Computed values

crystal & space group & system & method & remark & result \\
\hline
diindium tritelluride (In2Te3) & P-3m1 & - & r²SCAN+rVV10 & - & vertical distance between the top and bottom atoms of a layer 6.99 Å; relaxation strain of the exfoliated layer -0.8 %; interlayer distance in the bulk crystal 10.04 Å; distance of closest approach between atoms of different layers 3.98 Å \\
diamond cubic Si & Fd-3m & C on Si's site next to interstitial Cl & r2SCAN & the host may rearrange around C_Si–Cl_i(0) & donor level (0/+1) above E_v 0.61 eV; acceptor level (−1/0) above E_v 0.83 eV \\
rutile iridium dioxide & - & (100) surface plane, top layer O, then Ir & r2SCAN & - & outward displacement of the outermost O atoms relative to the slab centre 0.06 Å \\
calcium thiosilicate (Ca2SiS4) & Pnma & substitutional phosphorus impurity at the silicon site & DD-RSH-CAM & further charges may be stable & transition level (−1/+1) above E_v 3.35 eV; transition level (−1/+1) below E_c 1.93 eV; transition level (−3/−1) above E_v 4.91 eV; transition level (−3/−1) below E_c 0.37 eV \\
barium calcium tungstate (Ba2CaWO6) & I4/m & calcium on the tungsten site & r²SCAN with HSE06 band edges & further charges may be stable & double acceptor level (−2/−1) above E_v 1.86 eV; double acceptor level (−2/−1) below E_c 2.46 eV; transition level (−4/−2) above E_v 2.26 eV; transition level (−4/−2) below E_c 2.07 eV \\
praseodymium oxyiodide (PrOI) & P4/nmm & - & r²SCAN+rVV10 & - & vertical distance between the top and bottom atoms of a layer 6.16 Å; relaxation strain of the exfoliated layer -0.2 %; interlayer distance in the bulk crystal 9.20 Å; distance of closest approach between atoms of different layers 4.24 Å \\
As2Se2S & C2/m & substitutional germanium impurity at the arsenic site, 4i position, fractional coordinates 0.11, 0, 0.42 & HSE06 & - & transition level (−1/+1) above E_v 0.21 eV; transition level (−1/+1) below E_c 0.90 eV \\
beta-aluminium titanate & - & substitutional gallium impurity at the titanium site, growth conditions most conducive to defect formation & r²SCAN with HSE06 band edges & further charges may be stable & formation energy in the +1 charge state with the Fermi level at the valence band maximum 0.83 eV; formation energy in the 0 charge state with the Fermi level at the valence band maximum 1.66 eV; formation energy in the -1 charge state with the Fermi level at the valence band maximum 3.00 eV \\